Q: What does transition-state theory on optB88-vdW//r2SCAN+rVV10 give for the reaction Mo(CO)6 → Mo(CO)5* + CO at a full inhibitor layer of HCOOH (bound by HCOOH + OH* → CHO2* + H2O; 4.1 per nm²), less one molecule per cell, on a-SiO2 with an OH site density of 4.1 sites/nm² (1.45 nm² slab cell, gas phase at 10 Pa) (remark: not checked against measurements; one patch of a glass that a learned potential made; the slab has a lower form; with estimated vibrations)?
A: The log k (base 10, k in s⁻¹) for the surface reaction from the adsorbed state at 250 °C is -5.2.

Q: What does HSE06 hybrid DFT give for substitutional Ru on the Mo site in freestanding 2H-MoTe2 monolayer?
A: The thermodynamically stable charge state with the Fermi level at mid-gap is 0.00 e, the stable charge state, max. is 1 e and the most negative thermodynamically stable charge is -1 e.

Task: estimate the RPBE on rescaled r2SCAN geometries result for a freestanding [001]-oriented nanowire, 0.55 nm in diameter, of titanium monosilicide (Pnma) (8 atoms/cell, cell formula Ti4Si4, 300 K, I ∥ wire axis) (remark: not checked against measurements; very sensitive to the Fermi level).
Answer: ballistic conductance G_b 1.61 G₀, ballistic conductance per unit cross-sectional area 0.515 ×10¹⁵ S/m², ratio of ballistic conductance per cross-sectional area to that of the bulk 2.19, σ/σ_bulk (same constant τ) 1.51 and ratio of majority-spin to total ballistic conductance 100 %

Task: estimate the transition-state theory on r2SCAN+rVV10 result for the reaction Si-O + H2O → Si-OH + H-O of one molecule with one Si-O bond in glassy ZrSiO4 (for a representative 1.67 Å bond between the Si under attack (bound to 4 O) and the leaving-group O (bound to 1 Si and 2 Zr, at 126° and 129° to the bond)) (remark: not checked against measurements; a learned potential made the glass; other bonds change too; the search is unsure in glasses with a metal; includes the molecule's move from another atom, where it may react more easily; the attacked bond doesn't fully break; no tunnelling or back reaction).
Answer: log10(k/s⁻¹) at 400 °C, with the molecule already next to the bond -2.9 and log10(k/s⁻¹) at 900 °C, with the molecule already next to the bond 4.2

Q: What does r2SCAN meta-GGA give for the Σ35 (513)[11-2] symmetric tilt grain boundary in fluorite NiSi2 (remark: not checked against measurements; a lower structure may exist)?
A: The grain boundary energy is 0.939 J/m2 and the ΔV/A is 0.23 Å.

Q: What does rev-vdW-DF2 give for an adlayer of SiCl on Co/Si-terminated CoSi2(110) (1.21 nm² cell) (remark: the surface itself rearranges; at best metastable in rev-vdW-DF2; a forced packing, past saturation)?
A: The work function Φ at 10.7 nm⁻² is 5.24 eV and the mean Bader partial charge summed over each adsorbate, at 10.7 adsorbates per square nanometer is 0.12 e.

Task: estimate the r2SCAN+rVV10 result for a free-standing (112) film of 8 cation layers cut from tetragonal (P42/nmc) Hf0.5Zr0.5O2 (indexed on a 3.6 × 3.6 × 5.2 Å cell, Hf and Zr in alternate planes, with 3 HCl taken up on each face per 37 Å² cell) (remark: not checked against measurements; it may have no barrier to the lower form; rough, as the bare film leaves this phase; only metastable).
Answer: reaction energy per HCl taken up by the bare film (negative if exothermic) -1.525 eV

Task: estimate the RPBE//rev-vdW-DF2 result for CH3C(C)(CH3)NH2 adsorbed on Ir(111) (remark: the same calculation in rev-vdW-DF2 missed its lab check).
Answer: ΔE_form with CH4, NH3 and H2 gases as the energy reference 3.82 eV